DFT results

At the MACE-MPA-0 (machine-learned potential) level, CaAgP (P63/mmc) shows a formation energy of -0.7 eV per atom.

At the DFT-LDA level, InTlCa2Br5Cl (P1) (remark: doubtful: it includes the strain energy of another functional's geometry) shows a formation energy of -1.8 eV per atom.

According to DFT-LDA, AuSr2Sb (P4/mmm) has a formation energy of -0.9 eV per atom.

According to HSE, TaV2Ga (P4/mmm) has a formation energy of -0.2 eV per atom.

According to r²SCAN, PdCa4 (Pm-3m) has a formation energy of -0.3 eV per atom.

According to RPA@r2SCAN, Ti3Ge (Pm-3m) has a formation energy of -0.4 eV per atom.

At the PET-MAD-S 1.6 (machine-learned potential) level, Cu2Rh2ScHfSi4 (C222) shows a formation energy of -0.7 eV per atom.

At the AM05 level, CrWB2 (Amm2) (remark: doubtful: it includes the strain energy of another functional's geometry) shows a formation energy of -0.5 eV per atom.